First-principles data

r²SCAN+rVV10 gives cubic Au2HfAl (Fm-3m) a G of 24 GPa and a modulus of elasticity in tension of 69 GPa. r²SCAN+rVV10 predicts that orthorhombic W2OsB2 (Pnnm) has a volume per atom of 11.1 Å³ per atom. GW (G₀W₀@r²SCAN) gives β-Ga2O3 (C2/m) (start: r²SCAN) a theoretical E_gap of 4.84 eV. When it is measured, the band gap is 4.8 eV (β, 298 K). hybrid DFT (HSE06) predicts that monoclinic Zr2ON2 (C2/m) has a theoretical minimum direct band gap of 3.15 eV. DFT (r2SCAN) gives the (10-14) surface of Sr2CuO2Br (R-3m) a surface formation energy of 0.52 J/m2. hybrid DFT (HSE06) predicts that BaAlSiH (P3m1) has a theoretical minimum direct band gap of 1.64 eV. DFT (r2SCAN) predicts that tetragonal Sc2Au3(112) surface (I4/mmm) has a surface formation energy of 1.32 J/m2. r²SCAN+rVV10 predicts that ThCr2Si2-type SrCo2Si2 has a volume per atom of 16.3 Å³ per atom. hybrid DFT (HSE06) predicts that cubic Si31Bi (I-43m) has a theoretical E_gap of 0.00 eV. r²SCAN+rVV10 predicts that tetragonal tungsten hemiboride (I4/mcm) has a net magnetic moment μ of 0.00 Bohr magnetons per atom. r²SCAN+rVV10 gives the (114) surface of LiSn3 (I4/mmm) a vacuum work function of 4.03 eV. DFT (r2SCAN) predicts that cubic Zn16PoS15 (I-43m) has a K_0 of 75 GPa. r²SCAN+rVV10 gives orthorhombic BaRhIn2 (Cmcm) a net magnetic moment μ of 0.00 Bohr magnetons per atom. DFT (r2SCAN) predicts that orthorhombic Lu2Ir2Ga (Immm) has a calculated density of 13.96 g/cm^3, an energy of cohesion of 6.13 eV per atom and a DOS at E_F of 0.404 per eV per atom. r²SCAN+rVV10 predicts that D022-scandium trialuminide(114) surface has a surface formation energy of 1.35 J/m2. DFT (r2SCAN) gives aluminium nitride a calculated density of 3.28 g/cm^3, an E_hull (compound itself excluded from the hull) of -1634 meV/atom and an energy of cohesion of 5.83 eV per atom. In experiments on it, the density is 3.26 g/cm³ (hexagonal, theoretical) and the cohesive energy is 5.76 eV per atom (heats of formation). DFT (r2SCAN) gives orthorhombic YTa3O9 (Pmc2_1) a volume per atom of 13.2 Å³ per atom. r²SCAN+rVV10 predicts that D022 TaNi3(111) surface (no spin) has a surface formation energy of 3.19 J/m2. r²SCAN+rVV10 predicts that Ce2AsSe (P4/mmm) (remark: the magnetic order is undecided) has a largest atom-resolved magnetic moment of 1.04 μB, a magnetization of 0.00 T, a Fermi-level spin polarization magnitude of 0.0 % and a lowest energy among non-FM spin configurations, referenced to FM of -3.3 meV per magnetic atom. r²SCAN+rVV10 predicts that trigonal YGaI (P-3m1) has an energy barrier for interlayer sliding of 1.23 meV/Å^2 and an energy barrier for interlayer sliding at the more resistant gap if two exist of 1.23 meV/Å^2. DFT (r2SCAN) gives cubic Cu26Sb (Fm-3m) a G of 41 GPa and a modulus of elasticity in tension of 114 GPa. r²SCAN+rVV10 gives hexagonal hafnium diboride a formation enthalpy of -1.11 eV per atom. Experiment gives it a formation enthalpy of -80 kcal/mol (298 K). r²SCAN+rVV10 gives orthorhombic CaRhSn2(041) surface (Cmcm) a vacuum work function of 3.75 eV. DFT (r2SCAN) predicts that AlSi31 (I-43m) has a net magnetic moment μ of 0.00 Bohr magnetons per atom. DFT (r2SCAN) predicts that cubic Ca15PdS16 (Im-3m) has a G of 42 GPa and a modulus of elasticity in tension of 104 GPa. r²SCAN+rVV10 predicts that AlB2-type zirconium boride(10-12) surface has a vacuum work function of 3.95 eV. In experiments on ZrB2 (P6/mmm), the work function is 3.74 eV (298 K). r²SCAN, against HSE06's band edges gives C on N's site in wurtzite GaN (P63mc) an energy separation between the deepest defect level and the nearest band edge of 1.14 eV and an acceptor transition level of the dopant relative to the valence-band maximum of 1.14 eV. r²SCAN+rVV10 gives hexagonal rhenium diboride(21-30) surface a vacuum work function of 4.91 eV. the study of a defect (r²SCAN, against HSE06's band edges, with one trapped carrier's self-interaction removed) gives H_i in indium monophosphide a defect formation energy for a midgap Fermi level, minimized over the allowed atomic chemical potentials of 1.69 eV. DFT (r2SCAN) predicts that tetragonal YMg2Si2 (P4/mmm) has a calculated density of 3.19 g/cm^3, an energy of cohesion of 3.80 eV per atom and a DOS at E_F of 0.312 per eV per atom. r²SCAN+rVV10 predicts that tetragonal dimolybdenum boride(211) surface has a vacuum work function of 4.78 eV. DFT (r2SCAN) gives the (310) surface of Sc2Au2Sn (P4/mbm) a surface formation energy of 1.18 J/m2.